Within r2SCAN+rVV10, ScAl$_3$C$_3$ (scandium aluminum carbide) [#194] (remark: doubtful: the gap is so narrow that the bands may be inverted) is found to have a mean electron effective mass of 0.38 electron masses.

C$_{22}$H$_{14}$N$_2$ [#14] (at a pressure of 1 GPa) was studied in TASK, where its mean electron effective mass equals 1.57 electron masses.

AgH4WNSe4 [I-4] was studied in rev-vdW-DF2, where its mean electron effective mass equals 2.32 electron masses.

Within r2SCAN, palmierite-type strontium orthovanadate ((0001) in-plane biaxial strain of +3%, no out-of-plane cell relaxation) is found to have a mean electron effective mass of 2.23 electron masses.

Within mTASK, Li$_2$Lu$_2$Pd$_2$SnSi [#160] (fixed Li$_2$Lu$_2$Pd$_2$SiGe cell) is found to have a mean electron effective mass of 0.41 electron masses.

Within PBEsol, YScO$_4$ (yttrium scandium oxide) [#8] (biaxially strained by +1% in the (001) plane) (remark: doubtful) is found to have a mean electron effective mass of 4.30 electron masses.

CdZn$_5$S$_6$ (cadmium zinc sulfide) [#146] (+4.5% axial strain along [11-20] at fixed cross-section) was studied in PBEsol, where its mean electron effective mass equals 0.15 electron masses.

KCdCO$_3$H [#187] was studied in vdW-DF-cx, where its mean electron effective mass equals 0.34 electron masses.

Within vdW-DF3-opt1, CsLiOsO$_4$ (cesium lithium osmium oxide) [#82] is found to have a mean electron effective mass of 7.72 electron masses.

Within HSE06, magnesium cyanamide [#166] (biaxially strained by -0.5% in the (11-20) plane) (remark: doubtful) is found to have a mean electron effective mass of 0.87 electron masses.

Within vdW-DF2, CaTiSiGeO$_7$ [#1] (remark: doubtful) is found to have a mean electron effective mass of 3.22 electron masses.

Within rev-vdW-DF2, I$_2$Br [#5] (uniaxial [100] strain of -1%) is found to have a mean electron effective mass of 0.71 electron masses.

LiC$_2$S$_2$ [#12] was studied in BLYP+D3, where its mean electron effective mass equals 0.52 electron masses.

yttrium bromide [#59] was studied in HLE17, where its mean electron effective mass equals 1.30 electron masses.

HfSn$_2$SSe$_5$ [#156] (uniaxial [1-100] strain of +1.5%) was studied in vdW-DF (remark: doubtful: the differences between the cells may be largely numerical noise or rounding), where its mean electron effective mass equals 0.43 electron masses.

Within HSE06+D3(BJ), C6H9N5Pd [P-1] (at 2 GPa) (remark: doubtful) is found to have a mean electron effective mass of 4.25 electron masses.

CaMn$_3$SiGe$_3$O$_{12}$ [#148] was studied in LDA+U (remark: not the ground state), where its mean electron effective mass equals 0.39 electron masses.

indium monoselenide [#12] ((100) in-plane biaxial strain of -1.5%, no out-of-plane cell relaxation) was studied in r2SCAN+D3(BJ) (remark: doubtful: it relaxed to a cell whose proportions differ from the given one's by over 8%), where its mean electron effective mass equals 0.26 electron masses. Measurements on unstrained InSe (phase not stated) find an electron mass of 0.143 m_e.

Within r2SCAN+D4, Si$_2$S$_3$Se [#2] (ordering with P-1 symmetry, 50% of pairs unlike) is found to have a mean electron effective mass of 0.91 electron masses.

Within LDA, zinc-blende cadmium sulfide [#216] is found to have a mean electron effective mass of 0.11 electron masses. Experiment gives CdS (wurtzite, zincblende) an electron mass of 0.21 m_e (300 K).

Within LDA, C28H16N2 [C2/c] (remark: doubtful) is found to have a mean electron effective mass of 4.30 electron masses.

Within rev-vdW-DF2, Bi$_6$Se$_4$S$_2$Te$_3$ [#12] is found to have a mean electron effective mass of 0.13 electron masses.

dimorphite (tetraarsenic trisulfide) was studied in r2SCAN+D3(BJ), where its mean electron effective mass equals 1.00 electron masses.

cotunnite HfO2 [Pnma] (+3% biaxial strain in the (001) plane) was studied in GLLB-SC, where its mean electron effective mass equals 0.91 electron masses.